Calculated properties

DFT (LDA) predicts that KNi2Se2 in I4/mmm (P = 8 GPa) has a density of states within about 0.2 eV of the Fermi energy of 0.937 states/eV per atom.

BEEF-vdW gives Pt2Cu5Ni in I4/mmm (remark: doubtful: the average over energy may be far from the value at the Fermi level itself, and can even change the other way) a density of states within about 0.2 eV of the Fermi energy of 0.729 states/eV per atom.

DFT-HSE06 gives Sc4PAsBi2 in P2/m (strained +3.6% in shear between [010] and [001]) a density of states within about 0.2 eV of the Fermi energy of 0.154 states/eV per atom, a strain energy per atom of 4.509 meV/atom and a shear stress τ of 1.752 GPa.

DFT-PBEsol predicts that AlNb2Mo3 in Cmmm has a density of states within about 0.2 eV of the Fermi energy of 0.791 states/eV per atom, a G_VRH of 75.25 GPa, an isotropic Young's modulus in the Voigt–Reuss–Hill (VRH) scheme of 202.0 GPa, a ν (Hill average) of 0.342, a longitudinal sound speed in the polycrystalline material of 5.993 km s⁻¹ and a polycrystalline transverse sound velocity of 2.938 km s⁻¹.

DFT-HSE06 gives In2SnBi2 in C2/m (biaxially strained by -1% in the (100) plane) (remark: doubtful) a density of states within about 0.2 eV of the Fermi energy of 0.411 states/eV per atom.

DFT (LDA) gives Hf2CS MAX phase in P63/mmc a density of states within about 0.2 eV of the Fermi energy of 0.185 states/eV per atom.

LDA (VWN) gives Sc4BS3 in Cmmm a density of states within about 0.2 eV of the Fermi energy of 0.285 states/eV per atom.

PBEsol+SOC gives TiMoP2 in P-3m1 a density of states within about 0.2 eV of the Fermi energy of 0.450 states/eV per atom and an average band velocity magnitude at E_F of 3.135 10⁵ m/s.